| crystal | case | method | remark | harmonic frequency [cm-1] |
|---|---|---|---|---|
| (101)-oriented alpha-cristobalite SiO2 with 4.9 Q3 Si-OH surface sites per nm² | band of the O-H stretch of hydrogen-bonded OH bonded to Si (the lower in wavenumber of 2 such; one mode per cell) at the reacting site after the step Hf-O-H* + InMe3 → Hf-O-InMe2* + CH4 (earlier: HfCl4 binds at O-H and loses Cl as HCl, then H2O replaces the grafted group's Cl with OH, releasing HCl (three times)), computational cell 1.6 nm² in area | rev-vdW-DF2 | such values missed their lab check in r2SCAN+rVV10; the product may have lower forms | 2860 |